Task: estimate the PBEsol result for Cu2ZnSnSeSTe2 (Cm).
Answer: lowest optical phonon at the zone centre (negative if imaginary) 51.77 cm⁻¹

Q: What does MACE-MPA-0 (machine-learned potential) give for CdSc3N (Pm-3m)?
A: The lowest optical phonon at the zone centre (negative if imaginary) is 141.3 cm⁻¹.